crystal	space group	functional	result
GeSiSe$_3$	C2/m, #12	optB86b-vdW	ρ$_{calc}$ 4.51 g/cm^3; signed distance to the hull of all other phases (positive above) 49 meV per atom
YSbSe3	P21/m	r2SCAN+rVV10	ρ$_{calc}$ 5.24 g/cm^3; signed distance to the hull of all other phases (positive above) 30 meV per atom; cohesion energy 4.26 eV/atom
Nb4SnC3	P63/mmc	PBEsol	calculated E$_{gap}$ 0.0 eV
(20$\bar{1}$) Pa$_3$Pd$_7$P$_4$ surface	C2/m, #12	r²SCAN	E$_{surf}$ 1.4 J m-2